Simulation summary

At the ωB97M(2) with measured sublimation enthalpies and rev-vdW-DF2's formation energy of the solid level, the reaction Ni(Me-amd)2(g) + 2 Al(CH3)3(g) → NiAl(s) + Al(Me-amd)(CH3)2(g) + CH3NC(CH3)NCH2(g) + 1/2 H2(g) + 4 CH3(g) (Me-amd: N,N'-dimethylacetamidinate) (remark: the same calculation in ωB97M-V missed its lab check) shows a reaction enthalpy ΔH at T = 298 K of 5.18 eV.